Calculated properties

Q: What does HSE06 on r2SCAN geometries give for a Zn atom (bonded to 4 O; 3.92 Å from the defect) at interstitial H (charge -1; as H on metal; nearest metals Zn at 1.6 Å, In at 1.9 Å, Zn at 2.9 Å, In at 3.1 Å and Ga at 3.2 Å) in a-InGaZnO₄ cooled at a rate of 270 × 10¹² K/s (remark: such values missed their lab check; a learned potential made the glass; usually not the lowest form at this charge)?
A: The ⁶⁷Zn C_Q is 25.2 MHz.